PBE predicts that Co2CrFe3O8 [R-3m, #166] (+0.75% biaxial strain parallel to (0001)) has an ε⊥ (normal to the (0001) plane) of -0.607 %.
vdW-DF-cx predicts that NaLaHf2O6 [Fm-3m, #225] (at a pressure of 12 GPa) has a calculated smallest valence-to-conduction band gap at the same k-point of 2.917 eV.
HSE06@PBE gives GeSiO4 [P63mc, #186] a calculated bandgap of 5.9 eV.
PW91 predicts that LiZnAlF6 [P312, #149] has a Debye temperature (elastic) of 503.1 K.